First-principles data

Formula & Symmetry & Case & Method & Remark & Result \\
\hline
a-In–Ga–Zn–O with cation ratio In:Ga:Zn = 4:2:3 & - & O atom (bonded to 1 In, 1 Ga and 1 Zn; to 1 In, 1 Ga and 2 Zn without the defect; 3.20 Å from the defect) at an O vacancy with one H 3.7 Å away (charge -1; as H on metal; the missing O was bonded to 1 In, 1 Ga and 2 Zn; the metals nearest to the vacant site are Zn at 1.6 Å, In at 2.0 Å, In at 2.2 Å, Zn at 2.3 Å and Ga at 3.0 Å) & LAK on r2SCAN geometries & such values missed their lab check; a learned potential made the glass; it may ionize in a larger cell; metals trap two of the electrons, and in HSE06 such forms are almost never as stable as charge +1 & C_Q (e²qQ/h) of ¹⁷O 3.08 MHz \\
a-In–Ga–Zn–O with cation ratio In:Ga:Zn = 2:1:3 & - & O atom (neighbours Zn at 1.90 Å (which has 4 O), Zn at 1.98 Å (4 O), Zn at 2.00 Å (4 O), Ga at 2.11 Å (5 O)), quenched, defect-free, sample ID 3, 1 eV broadening applied, energy calibrant: measured ZnO peak & r2SCAN with a full core hole & such values missed their lab check; a learned potential made the glass & oxygen K-edge XAS onset (0.25 Mb cross-section threshold) 532.00 eV; centroid energy of the O K-edge absorption spectrum between 528 and 548 eV 538.78 eV; O K-edge XAS peak position (1st of 3 peaks) 534.6 eV; O K-edge absorption peak energy (2nd of 3 peaks) 538.0 eV; oxygen K-edge NEXAFS peak position (3rd peak out of 3) 544.0 eV \\
InP & - & defect pair of a silicon substitutional on indium and a hydrogen interstitial defect ($\mathrm{Si_{In}}$–$\mathrm{H_{i}}$), charge +1, spin 1/2, about C3v symmetry, nucleus: In with 4 P at 2.54 to 2.55 Å, 2.55 Å from the atom with the most spin, mean of 3 alike & r2SCAN on HSE06 geometries & this charge is never the stable one & net spin within the atom's Voronoi cell 0.002 electrons \\
ligand redistribution SnH(CH$_3$)$_3$(g) + AlH$_3$(g) → SnH$_2$(CH$_3$)$_2$(g) + AlH$_2$(CH$_3$)(g) & - & - & transition-state theory with Eckart tunneling on ωB97M-V//ωB97X-D3(BJ) & not checked against measurements & log₁₀ of the rate coefficient in cm³ molecule⁻¹ s⁻¹ at 100 °C in the high-pressure limit -18.0; log₁₀ of the rate coefficient in cm³ molecule⁻¹ s⁻¹ at 200 °C in the high-pressure limit -17.1; log₁₀ of the rate coefficient in cm³ molecule⁻¹ s⁻¹ at 300 °C in the high-pressure limit -16.5; log₁₀ of the rate coefficient in cm³ molecule⁻¹ s⁻¹ at 400 °C in the high-pressure limit -16.0 \\
the reactant complex of the gas-phase silylation ReCl5 + SiH4 → Re(SiH3)Cl4 + HCl & - & triplet & ωB97X-V & - & r(Re–Cl) of the scissile bond 2.26 Å; rhenium-chlorine bond order from Mayer analysis for the bond that the reaction breaks 1.14; r(H–Si) of the scissile bond 1.53 Å; hydrogen-silicon bond order from Mayer analysis for the bond that the reaction breaks 0.62; r(Re–Si) for the bond made in the reaction 3.29 Å; MBO(Re–Si) for the bond formed during the reaction 0.17 \\
a-In–Ga–Zn–O with cation ratio In:Ga:Zn = 1:4:1 & - & Ga atom (bonded to 4 O at 1.82 to 1.87 Å), pristine structure from quench run 6 & LAK on r2SCAN geometries & such values missed their lab check; a learned potential made the glass & ⁷¹Ga quadrupole coupling constant (C_Q) 16.2 MHz \\
gaseous ZnMe(SiCl3) & - & name: methyl(trichlorosilyl)zinc & binary-encounter-Bethe (BEB) theory on G0W0 levels//ωB97X-D3(BJ) & not checked against measurements & total electron-impact ionization cross section at 10 eV 0.0543 Å²; total electron-impact ionization cross section at 12 eV 0.481 Å²; total electron-impact ionization cross section at 15 eV 2.84 Å²; total electron-impact ionization cross section at 20 eV 7.47 Å²; total electron-impact ionization cross section at 30 eV 13.6 Å²; total electron-impact ionization cross section at 50 eV 18.3 Å² \\
hexagonal La$_2$O$_3$ & P$\bar{3}$m1 & defect pair of an yttrium substitutional on lanthanum and a hydrogen interstitial defect ($\mathrm{Y_{La}}$–$\mathrm{H_{i}}$), charge 0, spin 1/2, about Cs symmetry, nucleus: La with 7 O at 2.35 to 2.74 Å, 4.81 Å from the atom with the most spin, mean of 2 alike & DFT-HSE06 & this charge is never the stable one & net spin within the atom's Voronoi cell 0.003 electrons; spin-up minus spin-down p occupation in the atom's PAW sphere 0.001 electrons; integrated d spin density inside the atomic PAW sphere 0.001 electrons; f-projected spin magnetization within the atom's PAW sphere 0.001 electrons \\
monoclinic HfO2 & P21/c & Mg on Hf's site next to a vacancy of O, on the O site with 3 Hf neighbours at a mean 2.08 Å, net spin 0 μB at charge +2 and 1 μB at charge +1 & DFT-HSE06 & one charge is never the lowest (negative U) & ΔQ (+2/+1) 5.09 amu^½ Å; max. atomic displacement, +2/+1 0.75 Å \\
amorphous In-Ga oxide (In:Ga = 1:1) & - & O atom (bonded to 1 In and 2 Ga at 1.85 to 2.07 Å), defect-free, quenched sample 6 & r2SCAN with semicore states & such values missed their lab check; a learned potential made the glass & C_Q (e²qQ/h) of ¹⁷O 4.65 MHz \\
nitrided SiO$_2$/4H-SiC (polar faces) & - & Si atom (bonded to 3 O at 1.60 to 1.62 Å and 1 N at 1.86 Å; 2.4 Å from the defect's centre; 2.6 Å into the amorphous SiO2 from the interface at the Si face (0001) of 4H-SiC) at interstitial H (charge +1; 1.4 Å into the amorphous SiO2 from the interface at the Si face (0001) of 4H-SiC) in a stack & DFT-HSE06 & one small model of the interface & silicon partial atomic charge (IAO scheme, ground state) 1.75 e \\
amorphous In-Ga-Zn oxide (In:Ga:Zn = 3:1:1) & - & O atom (bonded to 3 In and 1 Zn; 2.59 Å from the defect) at an O vacancy holding two H (charge 0; as two H on metals; the missing O was bonded to 4 In; nearest metals In at 2.1 Å, In at 2.2 Å, In at 2.4 Å, In at 2.6 Å and In at 3.8 Å) & DFT-r2SCAN & such values missed their lab check; a learned potential made the glass; the structure isn't a minimum in HSE06 & C_Q (e²qQ/h) of ¹⁷O 2.41 MHz; electric field gradient asymmetry parameter 0.48 \\
α-cristobalite SiO2(101) with 4.9 single silanols per nm² & - & reaction O-H* + B(OMe)3 → O-B(OMe)2* + MeOH (first ligand exchange), 1.63 nm² cell & r2SCAN+rVV10 & charges from the smooth valence density & net charge on the reacting B atom from Bader analysis of the transition state 2.40 e \\
gaseous BCl2(OH) & - & name: dichloro(hydroxy)borane & G0W0@ωB97X-D3(BJ)//ωB97X-D3(BJ) & - & electron binding energy of occupied level 1, numbered downward from the highest with degenerate levels taken together 11.9 eV; electron binding energy of occupied level 2, numbered downward from the highest with degenerate levels taken together 12.3 eV; electron binding energy of occupied level 3, numbered downward from the highest with degenerate levels taken together 12.7 eV; electron binding energy of occupied level 4, numbered downward from the highest with degenerate levels taken together 12.8 eV; electron binding energy of occupied level 5, numbered downward from the highest with degenerate levels taken together 13.9 eV; electron binding energy of occupied level 6, numbered downward from the highest with degenerate levels taken together 14.9 eV \\
a-In–Ga–Zn–O with cation ratio In:Ga:Zn = 1:1:4 & - & O atom (bonded to 4 Zn; 2.21 Å from the defect) at an O vacancy (charge +2; the missing O was bonded to 1 In and 2 Zn; nearest metals Zn at 1.9 Å, Zn at 2.2 Å, Zn at 2.6 Å, In at 3.0 Å and In at 3.4 Å) & DFT-r2SCAN & not checked against measurements; a learned potential made the glass; without the cell's charged background, about 0.2 eV higher per unit of positive charge; with the core hole its sign may differ & ΔE$_B$(O 1s, initial state) with respect to the pristine-film O average 0.06 eV; initial-state contribution to the O 1s binding energy shift, referenced to the same atom with no defect present 0.41 eV \\
a-In–Ga–Zn–O with cation ratio In:Ga:Zn = 3:1:2 & - & O atom (bonded to 1 In, 1 Ga and 1 Zn; 2.89 Å from the defect) at an O vacancy holding one H (charge +1; as H on metal; the missing O was bonded to 3 In and 1 Ga; nearest metals Ga at 1.9 Å, In at 2.2 Å, In at 2.3 Å, In at 2.7 Å and Zn at 3.0 Å) & DFT-r2SCAN & such values missed their lab check; a learned potential made the glass & C_Q (e²qQ/h) of ¹⁷O 5.86 MHz; electric field gradient asymmetry parameter 0.30 \\
CZr & Fm$\bar{3}$m & Sb impurity, rich limits from the elemental reference phases or the onset of spontaneous vacancy formation, neglecting secondary compound phases & RPBE on r2SCAN geometries & the same calculation in r2SCAN missed its lab check & equilibrium activation energy for diffusion by the C vacancy mechanism, relative to its most stable site (Zr-rich limit) 2.93 eV; equilibrium activation energy Q for diffusion via C vacancies in the C-rich limit, measured from its lowest-energy site 4.30 eV \\
CH3C(=NCH3)NHCH3 adsorbed on RuAl(110) with mixed Al/Ru termination & - & HMe-amd: N,N'-dimethylacetamidine & optB88-vdW//rev-vdW-DF2 & the same calculation in rev-vdW-DF2 missed its lab check on binding energies & adsorption free energy in the harmonic approximation at 200 °C and 10 Pa -0.46 eV; adsorption free energy in the harmonic approximation at 300 °C and 10 Pa -0.14 eV; adsorption free energy in the harmonic approximation at 400 °C and 10 Pa 0.18 eV \\
GaN(10$\bar{1}$0) whose top Ga and N atoms carry one NH$_2$ and one H respectively, after adsorbing 6.1 HCl per nm² & - & 0.99 nm² surface cell & r2SCAN+rVV10 & - & mean Bader charge (added Cl held by hydrogen bonds alone) -0.76 e \\
Sb on Ti's site in amorphous Ti42Si8N50 & - & mean over sites & RPBE on r2SCAN geometries & not checked against measurements; a learned potential made the glass; some hops differ from the host atom's; sites were chosen for an easy hop of the host's atom & vacancy binding energy, E$_b$, with a neighbouring Ti vacancy (positive if attractive) 0.21 eV \\
an extra Mo atom in amorphous Ta3N5 & - & charge 0, mean over cells' lowest sites & HSE06 on r2SCAN geometries & not checked against measurements; a learned potential made the glass; charge or spin leaves the guest in some cells & E$_{sol}$ (ref. free Mo atom) -5.67 eV \\
amorphous In-Ga-Zn oxide (In:Ga:Zn = 1:3:6) & - & O atom (bonded to 2 Ga and 1 Zn; 3.64 Å from the defect) at interstitial H (charge +1; as a hydroxyl; nearest metals Ga at 2.2 Å, Zn at 2.3 Å, Zn at 2.3 Å, Zn at 2.7 Å and Zn at 2.8 Å) & DFT-r2SCAN & such values missed their lab check; a learned potential made the glass; includes a lasting rearrangement of the glass & C_Q (e²qQ/h) of ¹⁷O 4.95 MHz; electric field gradient asymmetry parameter 0.08 \\
aqueous cleavage of the Si-H bond of Si-H at a corner of a ten-atom cage cut from silicon and capped with H, as on a (111) face (a cluster model of silicon) by NH2O⁻ & - & plus 3 explicit H2O, etchant conc. 1 M, proceeding associatively on a path other than the lowest found & ωB97M-V/SMD//B3LYP-D4 & this method missed its lab check & largest free energy barrier at 25 °C measured from the reactants or any preceding minimum 112.5 kJ/mol \\
interstitially incorporated Ir in amorphous Si$_4$O$_5$N$_2$ & - & +2 charge state, Fermi level at the middle of the gap, averaged over supercells using the most stable site in each & HSE06 on r2SCAN geometries & not checked against measurements; a learned potential made the glass & E$_{sol}$ (ref. free Ir atom) -0.89 eV \\
N$_2$TaTi & I4$_1$/amd & manganese substitutional on titanium ($\mathrm{Mn_{Ti}}$), ordered alloy & optB86b-vdW on r2SCAN geometries & not checked against measurements & solution energy of Mn relative to bulk Mn and bulk Ti 3.12 eV \\
C & Fd$\bar{3}$m & defect pair of substitutional boron and substitutional tin ($\mathrm{B_{C}}$–$\mathrm{Sn_{C}}$), charge 0, spin 1/2, about C3v symmetry, nucleus: Sn with 6 C at 1.89 to 2.56 Å and 1 B at 1.94 Å, part of the defect, 1.94 Å from the atom with the most spin & PBEsol on HSE06 geometries & the isotropic part lacks core polarization & isotropic ¹¹⁹Sn hyperfine coupling constant A$_{iso}$ -1262 MHz; anisotropic ¹¹⁹Sn hyperfine coupling constant b (A∥ = a + 2b) -400 MHz \\
2H-WS2 & P63/mmc & Ta on W's site next to interstitial H, 2H polytype, at the measured lattice, charge 0, atom: W with 1 H at 1.83 Å and 6 S at 2.39 to 2.44 Å, 1.8 Å from the defect & r2SCAN ΔSCF & such values missed their lab check, which had only other elements & W 4f core-level shift (CLS) referenced to the ideal bulk crystal 0.36 eV; initial-state contribution to the W 4f core-level shift relative to the perfect crystal 0.34 eV; core-hole screening component of the tungsten 4f XPS chemical shift vs. the defect-free crystal 0.02 eV \\
non-crystalline Ga-Zn oxide of metal composition Ga:Zn = 1:5 & - & Zn atom (with a share of the trapped electrons; neighbours O at 2.03, 2.08 and 2.10 Å; nearest metal Zn at 2.44 Å; 1.54 Å from the defect) at an O vacancy (charge 0; the missing O was bonded to 4 Zn; nearest metals Zn at 1.5 Å, Zn at 1.7 Å, Zn at 2.4 Å, Zn at 2.9 Å and Zn at 3.0 Å) & HSE06 ΔSCF on r2SCAN geometries & not checked against measurements; a learned potential made the glass; includes a lasting rearrangement of the glass & Zn 2p XPS binding energy shift vs. the mean over Zn atoms in the defect-free film -0.31 eV \\
the aqueous cleavage of the Si-P bond of SiF3-PH2 (a cluster model of phosphorus-doped silicon) by HF2⁻ & - & 3 further explicit waters, etchant at 1 mol/L, associative path & r2SCAN-D4/SMD//B3LYP-D4 & this method missed its lab check & ΔG(separated reactants → reactant complex) at 25 °C 31.0 kJ/mol; Gibbs energy change from the separated reactants to the first intermediate (adduct) at 25 °C -20.8 kJ/mol; ΔG(separated reactants → TS2) for Si–F bond formation with transfer of H at 25 °C 0.5 kJ/mol; ΔG of the second intermediate vs. separated reactants (adduct, 25 °C) -19.6 kJ/mol; TS3 Gibbs energy vs. free reactants (2 H transfers, 25 °C) -19.9 kJ/mol; relative Gibbs energy of intermediate 3 (adduct, 25 °C, separated reactants = 0) -97.0 kJ/mol \\
formation of SiCl(CH$_2$)(CH$_3$)$_2$ and CHF$_3$ from SiCl(CH$_3$)$_3$ and CF$_3$ via gas-phase abstraction & - & - & PW6B95-D3(BJ)//ωB97X-D3(BJ) & the same calculation in ωB97M-V missed its lab check on activation energies & Δ‡H at 298 K (doublet PES, referenced to separated reactants) 33.6 kJ/mol \\
SiCl$_4$ on tetragonal MoSi$_2$(112), Si-terminated, precovered with (CH$_3$)$_3$CN (2.4 nm⁻²) & - & surface cell area 1.65 nm² & rev-vdW-DF2 & - & longest Cl-Si bond length in the adsorbate 2.04 Å \\
Al-doped GaAs (F-43m, 3.4×10²⁰ cm⁻³, 1.56% of Ga sites substituted) & - & neutral dopants in a periodic supercell, undoped r2SCAN lattice parameters, without SOC & DFT-r2SCAN & the same calculation in HSE06 missed its lab check & computed bandgap shift upon doping, measured between the host-like band edges 0.022 eV \\